1. Ag$_2$BeSiSe$_4$ (I$\bar{4}$): r²SCAN formation energy per atom -0.5 eV/atom
2. K$_2$MnNp$_2$Se$_6$ (C2/m): r2SCAN+rVV10 formation energy per atom -1.5 eV/atom
3. LaCuON (P4/nmm): r²SCAN formation energy per atom -1.4 eV/atom
4. Na$_4$Y$_3$NpS$_8$ (R$\bar{3}$m): r²SCAN formation energy per atom -2.1 eV/atom